{"formula": "ZnO", "sg": "R3m", "case": "holes", "xc": "HSE06+SOC", "thermoelectric power (TEP) at room temperature with doping of 1e+20 per cubic centimetre [μV K⁻¹]": 256, "thermoelectric power (TEP) at room temperature with doping of 1e+21 per cubic centimetre [μV K⁻¹]": 101}
{"formula": "ordered Mg0.25Cd0.75Se", "sg": "P-43m", "xc": "r2SCAN and r2SCAN+rVV10", "ε(0)": 9}